Computed values

Ag8Ge (I4/mmm); SOGGA11; ΔHf 0.02 eV atom⁻¹
cubic NbIrCuAl intermetallic (P-43m, no. 215); r2SCAN meta-GGA; ΔHf -0.46 eV atom⁻¹
monoclinic scandium orthoniobate (C2/c, no. 15); GGA-PBEsol; ΔHf -3.15 eV atom⁻¹
orthorhombic SrHgGeSe4 (Ama2, no. 40); GGA-PBEsol; ΔHf -0.78 eV atom⁻¹
trigonal ZrTi4O10 (zirconium titanium oxide) (P-3m1, no. 164); rVV10; ΔHf -3.07 eV atom⁻¹
tetragonal Sc5NiAg4 intermetallic (P4/mmm, no. 123); optB86b-vdW (remark: doubtful: it includes the strain energy of another functional's geometry); ΔHf -0.34 eV atom⁻¹
Ti3GaC (Pm-3m); HSE06 hybrid DFT; ΔHf -0.73 eV atom⁻¹
monoclinic HfVSe2Te2 (Cm, no. 8); HSE06+D3(BJ); ΔHf -0.95 eV atom⁻¹
cubic RaSrBiSbO6 (F-43m, no. 216); r2SCAN meta-GGA; ΔHf -2.21 eV atom⁻¹
orthorhombic VWNi8 intermetallic (Pmmm, no. 47); r2SCAN meta-GGA; ΔHf -0.01 eV atom⁻¹
tetragonal EuReNO2 (I4/mcm, no. 140); PBE+U; ΔHf -1.87 eV atom⁻¹
tetragonal RuRhCo2Al4 intermetallic (I4/mmm, no. 139); SevenNet-l3i5 (machine-learned potential); ΔHf -0.77 eV atom⁻¹
orthorhombic GeTiO3 (Amm2, no. 38); MS2; ΔHf -2.31 eV atom⁻¹
trigonal NaLiZnTe2 (sodium lithium zinc telluride) (P3m1, no. 156); DFT-LDA (remark: doubtful: it includes the strain energy of another functional's geometry); ΔHf -0.73 eV atom⁻¹
tetragonal HfZr4C4N (I4/mmm, no. 139); N12; ΔHf -1.05 eV atom⁻¹
rhombohedral MnCr2SiSe6 (R3, no. 146); GGA-PBEsol; ΔHf -0.37 eV atom⁻¹
tetragonal MnFePt2Ni4 intermetallic (P-4m2, no. 115); GGA-PBEsol; ΔHf -0.15 eV atom⁻¹
trigonal GaSCl (P3m1, no. 156); rev-vdW-DF2; ΔHf -1.00 eV atom⁻¹
trigonal LaGeTe3 (P-31m, no. 162); MACE-MPA-0+D3(BJ) (machine-learned potential); ΔHf -0.72 eV atom⁻¹
rhombohedral Mg2RuFeO6 (magnesium ruthenium iron oxide) (R3, no. 146), R3 chemical order, 54% hetero-pairs; r2SCAN meta-GGA; ΔHf -2.01 eV atom⁻¹
cubic HfPdNiAl intermetallic (F-43m, no. 216); HSE06 hybrid DFT; ΔHf -0.76 eV atom⁻¹
rhombohedral LaPdCuGa intermetallic (R3m, no. 160); HSE06 hybrid DFT; ΔHf -0.67 eV atom⁻¹
orthorhombic MgCd3SeTe3 (Amm2, no. 38); r2SCAN meta-GGA; ΔHf -0.72 eV atom⁻¹
monoclinic FeRuGa intermetallic (Cm, no. 8); GGA-PBEsol (remark: not the ground state); ΔHf -0.11 eV atom⁻¹